Simulation summary

ordered Bi2S0.5Te2.5 [#1], point defect Se_{Te} (site 5 of 5), 1 in 15 / PET-OMat-S+D3(BJ) (machine-learned potential) / ΔE_sub -0.21 eV
ZnGaNO [#29], point defect Ti_{Ga}, 1 in 8 / SOGGA (remark: doubtful: it includes the strain energy of another functional's geometry) / ΔE_sub -1.19 eV
Au2Zn3 [#164], point defect Ni_{Au}, 1 in 18 / r2SCAN / ΔE_sub 0.35 eV
L10 VIr [P4/mmm], Nb substituting for V, 1 in 16 / HSE06 / ΔE_sub -0.21 eV
orthorhombic beryllium silicon nitride, point defect Rh_{Si}, 1 in 8 / HSE06 / ΔE_sub 7.35 eV
Ba4RhO6 [#139], point defect La_{Ba} (6-fold site), 1 in 12 / r2SCAN+D3(BJ)+SOC (remark: doubtful: it includes the strain energy of another functional's geometry) / ΔE_sub -2.55 eV
BaPd6Sb4 [#187], point defect As_{Sb} (9-fold site), 1 in 12 / PBEsol / ΔE_sub 0.37 eV
Mg3Pb4S3Se4 [Cm], Sb substituting for Se (site 4 of 4), 1 in 12 / PBEsol / ΔE_sub 2.21 eV